Computed values

Co$_{2}$NiCu [P$\bar{6}$m2] by SevenNet-0 (machine-learned potential) -> volume 11 Å³ per atom
ordered In$_{0.75}$Ga$_{0.25}$N [P$\bar{4}$3m] by GFN1-xTB (tight binding) -> volume 16 Å³ per atom
WCu [R$\bar{3}$m] by PET-OMat-S (machine-learned potential) -> volume 14 Å³ per atom
Ba$_{2}$PbSnO$_{6}$ [I4/m], pressurized to 6 GPa by AM05 -> volume 15 Å³ per atom